[DFT-PBEsol] Hf3Co2Ge3 in Cmcm, No. 63: formation enthalpy = -0.7 eV atom⁻¹
[DFT-PBE] MnP-type VAs in Pnma, No. 62: formation enthalpy = -0.5 eV atom⁻¹
[DFT-PBEsol] CuPt-ordered InGaAs2 in R3m: formation enthalpy = -0.2 eV atom⁻¹
[PBE+D3(BJ)] Li2BiSbO6 in R3, No. 146 (remark: doubtful: it includes the strain energy of another functional's geometry): formation enthalpy = -1.5 eV atom⁻¹
[DFT-PBE] ordered W0.5Mo0.5B2 in P-6m2, No. 187: formation enthalpy = -0.4 eV atom⁻¹
[DFT-PBEsol] CoNiSi4 in P4/nmm, No. 129: formation enthalpy = -0.5 eV atom⁻¹
[DFT-PBE] Li2PbO3 in C2/c, No. 15: formation enthalpy = -1.4 eV atom⁻¹
[PBE+rVV10L] FeNiGeSi in P2_1, No. 4 (remark: doubtful: it includes the strain energy of another functional's geometry): formation enthalpy = -0.4 eV atom⁻¹
[PET-MAD-S 1.6+D3(BJ) (machine-learned potential)] KBiF6 in Ia-3, No. 206: formation enthalpy = -2.4 eV atom⁻¹
[MACE-MPA-0 (machine-learned potential)] NaInSe2 in R-3m, No. 166: formation enthalpy = -0.8 eV atom⁻¹
[DFT (LDA)] Sn2MoWO10 in Pm (remark: doubtful: it includes the strain energy of another functional's geometry): formation enthalpy = -1.9 eV atom⁻¹
[DFT-PBE] PdTaNbS6 in Cm, No. 8, nanosheet, 1 layer (remark: doubtful: it includes the strain energy of another functional's geometry): formation enthalpy = -0.9 eV atom⁻¹
[DFT-PBEsol] ordered AlP0.75As0.25 in Amm2, No. 38: formation enthalpy = -0.5 eV atom⁻¹
[DFT (r2SCAN)] ordered Ga0.2Al0.8N in Imm2, No. 44 (remark: doubtful: it includes the strain energy of another functional's geometry): formation enthalpy = -1.4 eV atom⁻¹
[PET-OMAD-S (machine-learned potential)] CaTlScN2 in R3m: formation enthalpy = -0.9 eV atom⁻¹
[PET-OMAD-S (machine-learned potential)] MgZn5S3Te3 in P31m, No. 157: formation enthalpy = -0.6 eV atom⁻¹
[DFT-PBE] LaYSb2 in R-3m, No. 166: formation enthalpy = -1.2 eV atom⁻¹
[DFT (r2SCAN)] TiSnSe4 in P2/m, No. 10, nanosheet, 1 layer (remark: doubtful: it includes the strain energy of another functional's geometry): formation enthalpy = -0.8 eV atom⁻¹
[PET-OMat-S (machine-learned potential)] ordered Al0.75Ga0.25Se in I-42m, No. 121: formation enthalpy = -0.4 eV atom⁻¹
[PET-OMat-S (machine-learned potential)] MoFePtNi in P4mm, No. 99: formation enthalpy = -0.1 eV atom⁻¹
[DFT-PBE] YAgIn in I4mm, No. 107: formation enthalpy = -0.3 eV atom⁻¹
[MACE-MPA-0 (machine-learned potential)] RuCuAl4 in P4/mmm, No. 123: formation enthalpy = -0.3 eV atom⁻¹
[DFT-PBE] MnP-type WP: formation enthalpy = -0.4 eV atom⁻¹
[DFT-PBE] ScZrTiTaO8 in I-4: formation enthalpy = -3.1 eV atom⁻¹
[DFT-PBE] TiHfNbC3 in P3m1, No. 156: formation enthalpy = -0.8 eV atom⁻¹
[DFT-PBEsol] Y4Hf2TiSnO14 in C2/m, No. 12: formation enthalpy = -3.3 eV atom⁻¹
[MS2] InSbSTe2 in R3m, sheet, 1 layer (remark: doubtful: it includes the strain energy of another functional's geometry): formation enthalpy = -0.2 eV atom⁻¹
[DFT-PBE] Be2GaTi3 in P-3m1, No. 164 (remark: doubtful: it includes the strain energy of another functional's geometry): formation enthalpy = -0.2 eV atom⁻¹
[DFT (r2SCAN)] Hf4Ni4SiGe3 in P-43m (remark: doubtful: it includes the strain energy of another functional's geometry): formation enthalpy = -0.8 eV atom⁻¹
[DFT-PBEsol] FeB-type TiSi in Pnma: formation enthalpy = -0.9 eV atom⁻¹ [expt.: formation enthalpy = -39.2 kcal/mol (orthorhombic)]
[MACE-MPA-0 (machine-learned potential)] ordered HfZn0.5Hg0.5O3 in R3, No. 146: formation enthalpy = -2.5 eV atom⁻¹
[revPBE] La4HfZr3O14 in R-3m (remark: doubtful: it includes the strain energy of another functional's geometry): formation enthalpy = -3.5 eV atom⁻¹